- GaAs (F-43m, #216), Ni interstitial at the As core of the perfect 60° dislocation, Burgers vector 1/2⟨110⟩, line along ⟨110⟩, glide plane (111), core structure: glide set, with a 5/7 ring and a single period, one defect per 16.0 Å of line: dielectric-dependent r2SCAN hybrid on r2SCAN geometries (remark: the same calculation in r2SCAN missed its lab check in Si) defect–dislocation binding energy for q = 0, positive for attraction 1.23 eV
- SiC (P63mc), interstitial O at the Si core of the basal 90° Shockley partial, 4H polytype, Burgers vector 1/3⟨1-100⟩, line along ⟨11-20⟩, glide plane (0001), core structure: glide set, with the double-period reconstruction, one defect per 12.3 Å of line: r²SCAN (remark: this method missed its lab check in Si) defect–dislocation interaction energy, attraction counted as positive, Fermi energy 0.48 eV above the valence band edge 3.74 eV, defect–dislocation interaction energy, attraction counted as positive, Fermi energy 2.4 eV above the valence band edge 2.70 eV